First-principles data

We ran DFT (r2SCAN) on an ordered alloy formed by replacing 1 out of every 32 Ge atoms with Si in Ge (Fd-3m) (I-43m Ge₃₁Si cell, zero net charge, [111] tensile loading, transverse and shear stresses relaxed) and found that its shortest interatomic distance d(Ge–Ge) at the highest stress for pairs that were neighbours before straining is 2.49 Å, its longest Ge–Ge bond length at peak stress (bonds as defined in the unstrained crystal) is 2.87 Å, its shortest interatomic distance d(Ge–Si) at the highest stress for pairs that were neighbours before straining is 2.44 Å and its d_max(Ge–Si) at peak stress over pairs that are neighbors at zero strain is 2.79 Å.